Formula  Space group  Method  Undoped Seebeck coefficient (c, 300 K) [μV/K]
Ca5Ga2Sb6 (calcium gallium antimonide)  Pbam, orthorhombic  HSE06 + SOC  -35